Calculated properties

ordered Mn2RuAl0.5Ga2.5 (I4mm, #107) by DFT (PBEsol) (remark: not the ground state; doubtful: it relaxed to a cell whose proportions differ from the given one's by over 8%) -> energy of mixing from Mn2RuAl3 and Mn2RuGa3 in the P4/mmm structure -8.772 meV/atom, Poisson's ratio (Hill average) 0.333, longitudinal speed of sound in a polycrystal 5.455 km/s, transverse speed of sound in a polycrystal 2.732 km/s, elastic Debye temperature 390.0 K